First-principles data

Formula	System	Functional	Remark	Result
dried a-SiO2 with strained, exposed Si sites and 1.4 free OH/nm²	reaction O-H* + PCl3 → O-PCl2* + HCl, 1.45 nm² cell	r2SCAN+rVV10	this method missed its lab check on barriers; one patch of a glass that a learned potential made; the slab has a lower form	E_a from the adsorbed state 1.37 eV; TS energy relative to separated reactants 0.78 eV
2×1-reconstructed clean Si(001) surface at −3.0% biaxial in-plane strain	reaction BH3(g) → BH2* + H* (dissociative adsorption) at the two atoms of one dimer (bare Si and bare Si), 2.22 nm² cell	HSE06-D3(BJ)//r2SCAN+rVV10	r2SCAN+rVV10 missed its lab check on barriers	activation barrier from the adsorbed state 0.08 eV; transition state energy with respect to the isolated reactants -1.99 eV; activation energy of the reverse reaction 0.03 eV
Si0.5Ge0.5(001)-(2×1) with H background coverage around the reaction site	reaction Cl* + H* → HCl(g) (recombinative desorption) at the two atoms of one dimer (Si-Cl and Si-H), 2.46 nm² cell	rev-vdW-DF2//r2SCAN+rVV10	r2SCAN+rVV10 missed its lab check on barriers; no saddle was found; one random arrangement of the alloy	activation barrier 2.72 eV